Simulation summary

crystal	system	functional	remark	aa component of the electronic dielectric tensor	high-frequency dielectric constant along b	electronic (ion-clamped) permittivity along c
perovskite CaTiO3 with 1 Bi for Ca and 1 Na for Ca in 8 formula units	lowest arrangement found, stress-free, space group Pm, pseudocubic axes a ≤ b ≤ c	PBEsol on r²SCAN+rVV10 geometries	this method missed its lab check	6.51	6.46	6.37